First-principles data

Rh₂RuSc₄ (R3̄m) by r2SCAN → resistivity–mean free path product along the worst axis 23.2 ×10⁻¹⁶ Ω m²
PdCu2Ag (Cmmm) by r2SCAN → resistivity–mean free path product along the worst axis 11.8 ×10⁻¹⁶ Ω m²
NiYSi (I4₁md) by r2SCAN → resistivity–mean free path product along the worst axis 16.7 ×10⁻¹⁶ Ω m²
SnPd₆Ti (P4/mmm) by r2SCAN → resistivity–mean free path product along the worst axis 28.7 ×10⁻¹⁶ Ω m²
ZnRhSc (Cmcm) by r2SCAN → resistivity–mean free path product along the worst axis 17.1 ×10⁻¹⁶ Ω m²
FePd6Au5 (Cmmm) by r2SCAN → resistivity–mean free path product along the worst axis 18.0 ×10⁻¹⁶ Ω m², transport spin polarisation 46 %
Zn₃Cr (Cmcm) by r2SCAN → resistivity–mean free path product along the worst axis 41.2 ×10⁻¹⁶ Ω m²
TaNb2W2 (Cmcm) by r2SCAN → resistivity–mean free path product along the worst axis 8.89 ×10⁻¹⁶ Ω m²
Ga₄Ir₃Ni (I4/mmm) by r2SCAN → resistivity–mean free path product along the worst axis 18.5 ×10⁻¹⁶ Ω m²
GaPtSr (P6₃/mmc) by r2SCAN → resistivity–mean free path product along the worst axis 20.3 ×10⁻¹⁶ Ω m²
ZrMg₅Sc₂ (Amm2) by r2SCAN → resistivity–mean free path product along the worst axis 38.1 ×10⁻¹⁶ Ω m²
Ag₂CuLa (C2/c) by r2SCAN → resistivity–mean free path product along the worst axis 23.1 ×10⁻¹⁶ Ω m²
TaV2B (Cmcm) by r2SCAN → resistivity–mean free path product along the worst axis 21.2 ×10⁻¹⁶ Ω m²
Nb3Ni4As4 (Pm) by r2SCAN → resistivity–mean free path product along the worst axis 29.0 ×10⁻¹⁶ Ω m²
Al₂Ag₁₃ (P1̄) by r2SCAN → resistivity–mean free path product along the worst axis 13.0 ×10⁻¹⁶ Ω m²
Zn₃SrGe₂ (C2/m) by r2SCAN → resistivity–mean free path product along the worst axis 76.0 ×10⁻¹⁶ Ω m²
Bi₂NiMg₄ (I4/mcm) by r2SCAN → resistivity–mean free path product along the worst axis 24.7 ×10⁻¹⁶ Ω m²
Rh₄Ca₃Sb₄ (Immm) by r2SCAN → resistivity–mean free path product along the worst axis 27.4 ×10⁻¹⁶ Ω m²
MgRh4Zn2Sn (R-3m) by r2SCAN → resistivity–mean free path product along the worst axis 14.1 ×10⁻¹⁶ Ω m²
La3Zn (P4/mmm) by r2SCAN → resistivity–mean free path product along the worst axis 71.3 ×10⁻¹⁶ Ω m²
InAu₂Ca₂ (Immm) by r2SCAN → resistivity–mean free path product along the worst axis 20.7 ×10⁻¹⁶ Ω m²
In₂Ag₁₅Ca₂ (R3̄m) by r2SCAN → resistivity–mean free path product along the worst axis 16.3 ×10⁻¹⁶ Ω m²
PtGa2Al6 (Immm) by r2SCAN → resistivity–mean free path product along the worst axis 26.8 ×10⁻¹⁶ Ω m²
Y3RhPt2Al2Sn (Amm2) by r2SCAN → resistivity–mean free path product along the worst axis 23.7 ×10⁻¹⁶ Ω m²
HfIn2 (Cmcm) by r2SCAN → resistivity–mean free path product along the worst axis 22.0 ×10⁻¹⁶ Ω m²
Ga₂Ru₃Ti (P4/mmm) by r2SCAN → resistivity–mean free path product along the worst axis 10.2 ×10⁻¹⁶ Ω m²
Fe₂MnLa₂ (C2/m) by r2SCAN → resistivity–mean free path product along the worst axis 41.4 ×10⁻¹⁶ Ω m²
Pt₆Pd₂Ca₂P (Amm2) by r2SCAN → resistivity–mean free path product along the worst axis 43.5 ×10⁻¹⁶ Ω m²
AuSc₃Si₃ (C2/m) by r2SCAN → resistivity–mean free path product along the worst axis 45.0 ×10⁻¹⁶ Ω m²
Pd₂YEu (Amm2) by r2SCAN → resistivity–mean free path product along the worst axis 21.9 ×10⁻¹⁶ Ω m²
In₄HfSc₃ (Pmma) by r2SCAN → resistivity–mean free path product along the worst axis 31.9 ×10⁻¹⁶ Ω m², transport spin polarisation -26 %
Ca3LaPt2 (Pmc21) by r2SCAN → resistivity–mean free path product along the worst axis 42.6 ×10⁻¹⁶ Ω m²